| compound | space group | system | theory | computed E_g [eV] |
|---|---|---|---|---|
| rhombohedral LaTlS2 | No. 160 | - | DFT-PBEsol | 1.80 |
| trigonal LiTlS | No. 156 | under +3.38% shear between [0001] and [1-100] | AM05 | 1.33 |
| tetragonal MoPt2Au | No. 123 | in the unit cell of MoPt2Cu | AM05 | 0.00 |
| orthorhombic Zr3MoSi2Ge2 | No. 25 | - | hybrid DFT (HSE06) | 0.00 |